{"formula": "YSc₂InN₄", "sg": "#66", "xc": "PW91", "directional harmonic mean hole mass ⟨1/mh*⟩⁻¹ [m0]": 0.363}
{"formula": "Ag₂SnWO₆", "sg": "#148", "xc": "LAK", "directional harmonic mean hole mass ⟨1/mh*⟩⁻¹ [m0]": 2.022}
{"formula": "rubidium chloride", "sg": "#221", "case": "-0.5% biaxial strain in the (110) plane", "xc": "GLLB-SC", "remark": "doubtful", "directional harmonic mean hole mass ⟨1/mh*⟩⁻¹ [m0]": 1.715}
{"formula": "MgGeZn₄O₆", "sg": "#156", "xc": "GGA-PBE", "directional harmonic mean hole mass ⟨1/mh*⟩⁻¹ [m0]": 3.084}
{"formula": "monoclinic ZrO2", "sg": "P21/c", "case": "+0.75% uniaxial strain along [010]", "xc": "GGA-PBEsol", "remark": "doubtful", "directional harmonic mean hole mass ⟨1/mh*⟩⁻¹ [m0]": 3.024}
{"formula": "GaAlO₃", "sg": "#8", "xc": "WC", "directional harmonic mean hole mass ⟨1/mh*⟩⁻¹ [m0]": 3.378}
{"formula": "TiSi₂O₆", "sg": "#5", "xc": "GGA-PBE", "directional harmonic mean hole mass ⟨1/mh*⟩⁻¹ [m0]": 2.785}
{"formula": "BST50", "sg": "#99", "xc": "rSCAN", "directional harmonic mean hole mass ⟨1/mh*⟩⁻¹ [m0]": 1.214}
{"formula": "CuCoOSe", "sg": "#160", "xc": "GGA-PBEsol", "remark": "doubtful", "directional harmonic mean hole mass ⟨1/mh*⟩⁻¹ [m0]": 3.436}
{"formula": "H₄PF", "sg": "#186", "xc": "DFT-LDA", "remark": "doubtful", "directional harmonic mean hole mass ⟨1/mh*⟩⁻¹ [m0]": 6.022}
{"formula": "La2S2Te", "sg": "I4/mmm", "case": "at 6 GPa", "xc": "PBE+D3", "directional harmonic mean hole mass ⟨1/mh*⟩⁻¹ [m0]": 0.320}
{"formula": "La2Ti2O7", "sg": "Cmc21", "case": "+1.2% shear strain between [010] and [100]", "xc": "DFT-LDA", "remark": "doubtful", "directional harmonic mean hole mass ⟨1/mh*⟩⁻¹ [m0]": 3.886}
{"formula": "InGaAl₂O₆", "sg": "#146", "xc": "revPBE", "directional harmonic mean hole mass ⟨1/mh*⟩⁻¹ [m0]": 1.838}
{"formula": "hafnium titanate", "sg": "#12", "xc": "rev-vdW-DF2", "directional harmonic mean hole mass ⟨1/mh*⟩⁻¹ [m0]": 1.828}
{"formula": "lead sesquioxide", "sg": "#63", "case": "+2% uniaxial strain along [100]", "xc": "GGA-PBEsol", "remark": "doubtful", "directional harmonic mean hole mass ⟨1/mh*⟩⁻¹ [m0]": 1.334}
{"formula": "AlGaB₂N₄", "sg": "#38", "case": "+2% uniaxial strain along [001]", "xc": "DFT-LDA", "directional harmonic mean hole mass ⟨1/mh*⟩⁻¹ [m0]": 0.629}
{"formula": "LaAlSe₃", "sg": "#167", "xc": "GGA-PBEsol", "directional harmonic mean hole mass ⟨1/mh*⟩⁻¹ [m0]": 0.303}
{"formula": "MgCdSnGeO6", "sg": "R3", "case": "+1.5% biaxial strain in the (0001) plane", "xc": "r²SCAN", "directional harmonic mean hole mass ⟨1/mh*⟩⁻¹ [m0]": 2.040, "strain energy per atom [meV per atom]": 5.532, "mean in-plane stress σ∥ (positive = tensile) [GPa]": 5.615}
{"formula": "GaIn₆P₇", "sg": "#160", "case": "-0.8% biaxial strain in the (0001) plane", "xc": "r²SCAN", "directional harmonic mean hole mass ⟨1/mh*⟩⁻¹ [m0]": 0.193}
{"formula": "zinc-blende gallium phosphide", "case": "+2% biaxial strain in the (110) plane", "observed": "unstrained GaP (zincblende, F-43m): hole mass = 0.5 m_e (300 K)", "xc": "DFT-LDA", "directional harmonic mean hole mass ⟨1/mh*⟩⁻¹ [m0]": 0.188, "strain energy per atom [meV per atom]": 9.418, "mean in-plane stress σ∥ (positive = tensile) [GPa]": 3.732}
{"formula": "AgLiTa₂O₆", "sg": "#65", "case": "at 2 GPa", "xc": "GGA-PBE", "directional harmonic mean hole mass ⟨1/mh*⟩⁻¹ [m0]": 0.878}
{"formula": "Si2GeO6", "sg": "C222", "case": "at 20 GPa", "xc": "r²SCAN", "directional harmonic mean hole mass ⟨1/mh*⟩⁻¹ [m0]": 1.441}
{"formula": "InBN₂", "sg": "#160", "case": "at 2.5 GPa", "xc": "AM05", "directional harmonic mean hole mass ⟨1/mh*⟩⁻¹ [m0]": 0.356}
{"formula": "double perovskite Ba₂ZnMoO₆", "xc": "GLLB-SC", "remark": "doubtful", "directional harmonic mean hole mass ⟨1/mh*⟩⁻¹ [m0]": 0.949}
{"formula": "SiGe", "sg": "Cm", "case": "-1% biaxial strain in the (010) plane", "xc": "GGA-PBEsol", "directional harmonic mean hole mass ⟨1/mh*⟩⁻¹ [m0]": 0.145, "strain energy per atom [meV per atom]": 2.537, "mean in-plane stress σ∥ (positive = tensile) [GPa]": -1.874}
{"formula": "HfGeSiO₆", "sg": "#3", "xc": "GGA-PBE", "remark": "doubtful", "directional harmonic mean hole mass ⟨1/mh*⟩⁻¹ [m0]": 2.671}
{"formula": "Zn₄SiGe₃N₈", "sg": "#1", "xc": "GGA-PBE", "directional harmonic mean hole mass ⟨1/mh*⟩⁻¹ [m0]": 1.171}
{"formula": "titanium dioxide", "sg": "#137", "case": "on the lattice of ZrO2", "observed": "unstrained TiO2 (anatase, I41/amd): hole mass = 0.8 m_e (298 K)", "xc": "GGA-PBEsol", "directional harmonic mean hole mass ⟨1/mh*⟩⁻¹ [m0]": 1.181}
{"formula": "Pb₃HfTi₂O₉", "sg": "#65", "case": "at 4 GPa", "xc": "DFT-LDA", "directional harmonic mean hole mass ⟨1/mh*⟩⁻¹ [m0]": 0.416}
{"formula": "ZrTi₃O₈", "sg": "#8", "case": "-3% biaxial strain in the (010) plane", "xc": "vdW-DF-C09", "directional harmonic mean hole mass ⟨1/mh*⟩⁻¹ [m0]": 2.401}
{"formula": "K₂AgSbBr₆", "sg": "#225", "xc": "r²SCAN", "directional harmonic mean hole mass ⟨1/mh*⟩⁻¹ [m0]": 0.331}
{"formula": "Cs2IBr", "sg": "P4/mmm", "xc": "GGA-PBEsol", "directional harmonic mean hole mass ⟨1/mh*⟩⁻¹ [m0]": 1.087}